Simulation summary

FeRu₃Si₄ (space group R3̄m), (011̄5) surface plane, spin polarisation off by r2SCAN meta-GGA => workfunction 4.73 eV
BaCaN₄ (space group C2/m), (111) surface plane by DFT-LDA => workfunction 1.91 eV
La₄PtCTe₂ (space group R3̄m), (011̄5) surface plane by r2SCAN meta-GGA => workfunction 3.06 eV
HfTi₂Nb₄Mo (space group C2/m), (512) surface plane by r2SCAN meta-GGA => workfunction 4.43 eV
W₅Mo (space group Cmmm), (151) surface plane by r²SCAN+rVV10 => workfunction 4.61 eV
TiNb₃S₈ (space group P2/m), (001) surface plane by r²SCAN+rVV10 => workfunction 5.68 eV
B2 HfPt (space group Pm-3m), (100) surface by r2SCAN meta-GGA => workfunction 4.53 eV
HoScMg (space group Pnma), (210) surface plane by DFT (PBEsol) => workfunction 3.50 eV
K₆O (space group I4/mmm), (001) surface plane by r2SCAN meta-GGA => workfunction 2.14 eV
BaBeSi (space group P63/mmc), (10-12) surface by r2SCAN meta-GGA => workfunction 2.71 eV
AgAu₂Ge₂Si₃P₆ (space group I4̄2m), (100) surface plane by r2SCAN meta-GGA => workfunction 5.01 eV
Ti2Nb3Cu2 (space group I4/mmm), (112) surface by r2SCAN meta-GGA => workfunction 4.21 eV
YMoN₂ (space group Pnma), (012) surface plane by r2SCAN meta-GGA => workfunction 3.66 eV
CrVN₂ (space group P3̄m1), (101̄2) surface plane by r2SCAN meta-GGA => workfunction 4.05 eV
Li2Ge3B12 (space group P42/mmc), (301) surface by r2SCAN meta-GGA => workfunction 3.90 eV
HoRuAsO (space group P4/nmm), (102) surface plane by r2SCAN meta-GGA => workfunction 4.18 eV
orthorhombic CaVO3 (space group Pnma), (121) surface by r2SCAN meta-GGA => workfunction 4.19 eV
Ti3N (space group R-3c), (11-26) surface by r2SCAN meta-GGA => workfunction 3.32 eV
RePt₂ (space group P3̄m1), (011̄1) surface plane by r²SCAN+rVV10 => workfunction 5.46 eV
BaPd3Sb4 (space group Cmcm), (010) surface by r2SCAN meta-GGA => workfunction 4.16 eV
YSi₃ (space group I4/mmm), (301) surface plane by r2SCAN meta-GGA => workfunction 3.95 eV
Pt3Ga2 (space group R-3), (10-17) surface by DFT (PBEsol) => workfunction 4.98 eV
Pd₂In₂Ga (space group P3̄m1), (112̄0) surface plane by r2SCAN meta-GGA => workfunction 4.49 eV
CrTaN2 (space group P63/mmc), (10-12) surface by DFT (PBEsol) => workfunction 4.24 eV